| Crystal | Case | Theory | Remark | Result |
|---|---|---|---|---|
| C on O's site near the interface of amorphous SiO2 on amorphous InGaZnO4 (model 2) | at a depth of 6.6 Å in amorphous InGaZnO4 from interface 1 | HISS | one site in one model; a metastable level in HSE06; the glass itself may hold the carrier; the same calculation in HSE06 missed its lab check | E(-1/-2) − EV, with EV of amorphous InGaZnO4 2.73 eV |
| N-decorated O vacancy near the interface of amorphous Al2O3 on amorphous InGaZnO4 | at a depth of 2.4 Å in amorphous InGaZnO4 from interface 1 | TASK | one site in one model; a metastable level in HSE06; the glass itself may hold the carrier; the same calculation in HSE06 missed its lab check | E(0/-1) − EV, with EV of amorphous InGaZnO4 0.75 eV |
| near-interface oxygen vacancy in a-HfO2/a-InGaZnO4 | at a depth of 2.4 Å in amorphous InGaZnO4 from interface 1 | hybrid DFT (HSE06) | one site in one model; a metastable level; the glass itself may hold the carrier; includes a wider rearrangement of the stack; this method missed its lab check | E(+1/0) − EV, with EV of amorphous InGaZnO4 2.39 eV |